DFT results

At the HISS+SOC level, GaInPt$_4$Y$_2$(10-10) surface (space group P-3m1) (7.7 Å thick layer) (remark: doubtful) shows a density of states within about 0.2 eV of the Fermi level of 0.374 states/eV per atom.
According to DFT-PBEsol, a film with its surfaces parallel to the (10-10) planes of PdZr$_6$Se$_2$ (roughly 13 angstroms thick, using the ordered phase's crystallographic axes, outermost zirconium atoms replaced by tin) has a mean distance to the nearest neighbour of 2.704 Å, a height between the outermost atoms of 11.79 Å and a distance from a replaced site to the nearest atom of the rest of the film of 2.857 Å.
According to rev-vdW-DF2, the neutral Nb vacancy (VNb) in Al$_2$NbTi (space group P4/mmm) (32 atoms per supercell, pure elements as reference) (remark: doubtful: it includes the strain energy of another functional's geometry) has a formation energy of 1.63 eV.
According to DFT-PBEsol, neutral interstitial Ba ($\mathrm{Ba_{i}}$) in TaCaBa$_2$O$_6$ (space group C2/m) (30 atoms per supercell, pure elements as reference) has a formation energy of 0.69 eV.
According to DFT-HSE06, Sn incorporated on the Sc sublattice (SnSc) (site 3 of 4) in AlSc$_4$YN$_6$ (space group P3m1) (Sn doping level: 25%) has a computed widest gap near the Fermi level of 1.363 eV and a computed gap between filled and empty levels of 0.000 eV.
According to DFT-HSE06, neutral P on the Al site (PAl) (next to 4 Sb) in Al$_2$In$_3$P$_3$Sb$_2$ (space group Cm) (30 atoms per supercell, pure elements as reference) (remark: doubtful: it includes the strain energy of another functional's geometry) has a formation energy of 2.33 eV.
At the BEEF-vdW level, Fe2Ni7 (space group P-31m) shows a density of states within about 0.2 eV of the Fermi level of 0.982 states/eV per atom, a spin polarisation near the Fermi level of -69.80 % and a largest spin moment on one atom of 2.671 μB.
According to DFT-HSE06, AuAsTe (space group Pnma) has a computed band gap of 0.00 eV.